clean ruthenium (0001) surface, bis(ethylcyclopentadienyl)ruthenium adsorbed on a full inhibitor layer of (dimethylamino)dimethyl(3,3,3-trifluoropropyl)silane (bound by SiMe2(C2H4CF3)(NMe2) → SiC7H15NF3* + ½ H2; 1.9 per nm²), less one molecule per cell,, 1.57 nm² supercell | rev-vdW-DF2//r2SCAN+rVV10 (remark: not checked against measurements) | non-dissociative adsorption energy (negative if bound) -1.37 eV
bare TiN(100), reaction [C6H5N]H* + InCp → [C6H5N]In* + CpH (InCp = (cyclopentadienyl)indium) at a full inhibitor layer of aniline (bound by aniline → C6H6N* + ½ H2; 4.5 per nm²), less one molecule per cell,, 1.78 nm² cell, gas at 10 Pa | transition-state theory on rev-vdW-DF2//r2SCAN+rVV10 (remark: not checked against measurements; its electronic state is in doubt; with estimated vibrations) | Arrhenius Ea of the reaction from the adsorbed state at 250 °C 1.42 eV | log10 of the rate constant from the adsorbed state in s⁻¹ at 250 °C -1.2
amorphous HfO2 (6.7 OH per nm²) that has undergone O-H* + WF6 → O-WF5* + HF, H2 adsorbed, 1.19 nm² supercell | transition-state theory on optB88-vdW//r2SCAN+rVV10 (remark: not checked against measurements; one patch of a glass that a learned potential made; the precursor's own reaction is doubtful) | log10[k_des,mol (s⁻¹)] at 450 °C 13.2
bare Cu(111), reaction Ru(acac)2(CO)2 → Ru(acac)(CO)2* + acac* (Ru(acac)2(CO)2 = bis(acetylacetonato)dicarbonylruthenium), 1.48 nm² cell | rev-vdW-DF2//r2SCAN+rVV10 (remark: r2SCAN+rVV10 missed its lab check on barriers; a higher saddle may lie on the way) | saddle-point energy relative to the isolated reactants -0.90 eV
α-cristobalite SiO2(101) with 4.9 single silanols per nm², HfCl4 adsorbed on a full inhibitor layer of (dimethylamino)trimethylsilane (bound by SiMe3(NMe2) + H* → SiC3H9* + C2H7N; 2.5 per nm²), less one molecule per cell,, 1.63 nm² cell | HSE06-D3(BJ)//r2SCAN+rVV10 (remark: not checked against measurements) | non-dissociative adsorption energy (negative if bound) -1.23 eV
W(110) + (2×1)-O(3-fold hollow) at θ = 1/2, reaction RuO4 → RuO3* + O*, cell footprint 1.13 nm², gas pressure set to 10 Pa | transition-state theory on r2SCAN+rVV10 (remark: this method missed its lab check on sticking probabilities; a bond of the adsorbed molecule is much longer than in the gas; a higher saddle may lie on the way; a lower path may exist; includes a rearrangement of the surface; other bonds change too) | Arrhenius Ea of the reaction from the adsorbed state at 250 °C 0.24 eV | log10(ν / s⁻¹) of the reaction out of the adsorbed state at 250 °C 13.1 | log10 of the rate constant from the adsorbed state in s⁻¹ at 250 °C 10.8 | log10 of forward reaction events per site per second at 250 °C, disregarding the reverse reaction 4.3
clean rhodium (111) surface, MoF6 adsorbed, cell footprint 0.99 nm², gas pressure set to 10 Pa | transition-state theory on optB88-vdW//r2SCAN+rVV10 (remark: not checked against measurements; its electronic state is in doubt; r2SCAN+rVV10's magnetism here may be an artefact) | log10 of the equilibrium fractional coverage by the intact molecule at 250 °C, ignoring reactions -1.9
distorted cubic TaN(100), bare, reaction HfCpCl3 → C5H4Cl3Hf* + H* (by C-H scission, on the surface's metal atoms; HfCpCl3 = trichloro(cyclopentadienyl)hafnium), cell footprint 1.54 nm², gas pressure set to 10 Pa | transition-state theory on optB88-vdW//r2SCAN+rVV10 (remark: r2SCAN+rVV10 missed its lab check on sticking probabilities; a structure isn't fully relaxed; its electronic state is in doubt; the ideal slab's distortion is peculiar to this cell; with estimated vibrations) | base-10 logarithm of the per-site net rate in s⁻¹ at 150 °C, assuming no competing reactions 0.3 | base-10 logarithm of the per-site net rate in s⁻¹ at 250 °C, assuming no competing reactions 2.6 | base-10 logarithm of the per-site net rate in s⁻¹ at 350 °C, assuming no competing reactions 3.8 | base-10 logarithm of the per-site net rate in s⁻¹ at 450 °C, assuming no competing reactions 4.0
H-terminated Si(100)-(2×1), one H per surface dimer atom, bis(cyclopentadienyl)nickel adsorbed, 1.18 nm² supercell | transition-state theory on optB88-vdW//r2SCAN+rVV10 (remark: not checked against measurements) | Arrhenius activation energy for molecular desorption (250 °C) 0.54 eV | log10[k_des,mol (s⁻¹)] at 150 °C 9.6 | log10[k_des,mol (s⁻¹)] at 250 °C 10.9 | log10[k_des,mol (s⁻¹)] at 350 °C 11.7 | log10[k_des,mol (s⁻¹)] at 450 °C 12.2